Computed values

HSE06 hybrid DFT predicts that a neutral tantalum vacancy (V_Ta) in AlNiTa₄ in P4/mcc (24-atom cell) has a density of states N(E) averaged over approximately E_F ± 0.4 eV of 0.568 states/eV per atom. DFT (PBEsol) predicts that CoCu₅Sn₆ (112̄0) in R3̄ (3.5 Å film) has an E_surf of 0.9 J/m^2. DFT-LDA gives AlAu₁₄Mg in P4/mmm a density of states N(E) averaged over approximately E_F ± 0.4 eV of 0.318 states/eV per atom. r2SCAN+rVV10 gives a neutral Cr vacancy in KFeCr2O8 in C2/m (36-atom cell, from the pure elements) (remark: not the ground state; doubtful: it includes the strain energy of another functional's geometry) an E_form of 9.8 eV. HISS gives a gallium atom occupying a zinc lattice site (Ga_Zn) in Au₂MgYZn₂ in P3̄m1 (1 in 12) a density of states N(E) averaged over approximately E_F ± 0.4 eV of 0.355 states/eV per atom. DFT (PBEsol) predicts that Sc3InSi4O14 in R-3m has an average electronic part of the relative permittivity of 4.398, a long-wavelength refractive index n_∞ averaged over polarisation directions of 2.097 and a double refraction (n_e − n_o) of -0.008. HSEsol gives LaRbSe₂ in R3̄m a computed lowest direct band-gap energy E_dir of 3.350 eV. r2SCAN meta-GGA gives BiScZr in P4/nmm a cell volume per atom of 24 Å³ per atom. MS0 gives a phosphorus atom occupying a nitrogen lattice site (P_N) (site 2 of 3) in Cr₃N₂ in C2/m (1 in 18) (remark: doubtful: it includes the strain energy of another functional's geometry) a ΔE_sub of -4.8 eV. WC gives FePt₂Zn (1 1 0) in P4/mmm (9.8 Å film) a computed energy band gap of 0.0 eV. r2SCAN meta-GGA gives Cd₃MgSTe₃ (112̄0) in R3m (8.9 Å film) an ionisation energy of 5.8 eV. DFT (PBEsol) gives Pt₃Si₆Ti (112̄0) in P3m1 (5.7 Å film) a density of states N(E) averaged over approximately E_F ± 0.2 eV of 0.443 states/eV per atom.